Computed values

formula, symmetry, case, functional, static dielectric constant ε_0
delafossite ScCuO2, R-3m, at 1.5 GPa, DFT-PBEsol, 13.2
K2SiF6, Fm-3m, -, DFT (LDA), 4.8